First-principles data

S-doped BAs (F-43m, 5.7×10²⁰ cm⁻³, 1.56% of As sites substituted), neutral dopants in a periodic supercell, undoped r2SCAN lattice parameters, without SOC by HSE06 on r2SCAN geometries (remark: this method missed its lab check) => Fermi level relative to the valence band maximum 1.971 eV, optical effective mass of electrons m*_opt 0.338 mₑ, unscreened plasma energy ħω_p 1.52 eV
CdSe:In (wurtzite, P6₃mc) with In replacing 1.39% of the Cd atoms (2.4×10²⁰ cm⁻³), periodic dopant array, charge state q = 0, cell fixed to the undoped r2SCAN+rVV10 lattice, no SOC by r²SCAN (remark: the same calculation in HSE06 missed its lab check) => Fermi level relative to the valence band maximum 1.881 eV, increase in the optical gap ΔEg,opt 0.852 eV, optical effective mass of electrons m*_opt 0.271 mₑ, unscreened plasma energy ħω_p 1.12 eV
La-doped ZnO (P63mc, 1.39% of Zn sites substituted, 5.9×10²⁰ cm⁻³), neutral dopants in a periodic supercell, undoped r2SCAN lattice parameters, without SOC by LAK on r2SCAN geometries (remark: the same calculation in HSE06 missed its lab check) => Fermi level relative to the valence band maximum 2.321 eV, increase in the optical gap ΔEg,opt 0.946 eV, optical effective mass of electrons m*_opt 0.402 mₑ, unscreened plasma energy ħω_p 1.42 eV
InGaZnO4 (R3m) with B on 6.25% of the Zn sites (7.7×10²⁰ cm⁻³), crystal with Ga and Zn in separate layers, periodic array of neutral dopants, at the undoped r2SCAN lattice, site symmetry m, no spin-orbit coupling by LAK on r2SCAN geometries (remark: the same calculation in HSE06 missed its lab check; another form is close in energy, and other methods may prefer it) => Fermi level relative to the valence band maximum 2.929 eV, increase in the optical gap ΔEg,opt 0.959 eV, optical effective mass of electrons m*_opt 0.398 mₑ, unscreened plasma energy ħω_p 1.63 eV
cubic diamond (Fd-3m) with 1.56% substitution of C by As (dopant density 2.8×10²¹ cm⁻³), neutral dopants in a periodic supercell, undoped r2SCAN lattice parameters, without SOC by r²SCAN (remark: the same calculation in HSE06 missed its lab check; the Fermi level is uncertain) => Fermi level relative to the valence band maximum 4.524 eV
S-doped GaP (F-43m, 7.7×10²⁰ cm⁻³, 3.12% of P sites substituted), neutral dopants in a periodic supercell, undoped r2SCAN lattice parameters, without SOC by HSE06 on r2SCAN geometries (remark: this method missed its lab check; the sampled k-points may miss some valleys) => Fermi level relative to the valence band maximum 2.486 eV, optical effective mass of electrons m*_opt 0.410 mₑ, unscreened plasma energy ħω_p 1.61 eV
ZnO (P63mc) with Ge on 2.78% of the Zn sites (1.2×10²¹ cm⁻³), periodic array of neutral dopants, at the undoped r2SCAN lattice, site symmetry 3m, no spin-orbit coupling by HSE06 on r2SCAN geometries (remark: this method missed its lab check; another form is close in energy, and other methods may prefer it; the Fermi level is uncertain) => Fermi level relative to the valence band maximum 3.903 eV, increase in the optical gap ΔEg,opt 1.613 eV
Zn2SnO4 (P4122) with Ga on 6.25% of the Zn sites (1.5×10²¹ cm⁻³), periodic array of neutral dopants, site beside 6 O, at the undoped r2SCAN lattice, site symmetry 2, no spin-orbit coupling by LAK on r2SCAN geometries (remark: the same calculation in HSE06 missed its lab check; another form is close in energy, and other methods may prefer it) => Fermi level relative to the valence band maximum 3.592 eV, increase in the optical gap ΔEg,opt 1.324 eV, optical effective mass of electrons m*_opt 0.467 mₑ, unscreened plasma energy ħω_p 2.13 eV
In2O3 (cubic, Ia-3) with a substitutional Mo content of 4.8×10²⁰/cm³ (1.56% of In lattice sites), ordered array of neutral impurities, 6 nearest-neighbor O, pure host's r2SCAN lattice, local symmetry -3, spin-orbit coupling neglected by r²SCAN (remark: the same calculation in HSE06 missed its lab check; another form is close in energy, and other methods may prefer it; dopant states pin the Fermi level, so the carrier count is an estimate) => Fermi level relative to the valence band maximum 2.175 eV, increase in the optical gap ΔEg,opt 0.526 eV, optical effective mass of electrons m*_opt 0.285 mₑ, unscreened plasma energy ħω_p 0.911 eV